[r²SCAN] SrScHfPt2 [No. 119]: density of states within about 0.2 eV of the Fermi level = 0.845 states/eV per atom
[r2SCAN+D3(BJ)] Hf5Bi4 [No. 87]: energy of formation = -0.23 eV/atom
[BLYP] MgPdNiO4 [No. 74], Ir substituting for Pd, substituted fraction x = 1/4 (remark: doubtful: it includes the strain energy of another functional's geometry): substitution energy = -1.08 eV
[r2SCAN+rVV10] Cu2Al5 [No. 166]: density of states within about 0.4 eV of the Fermi level = 0.325 states/eV per atom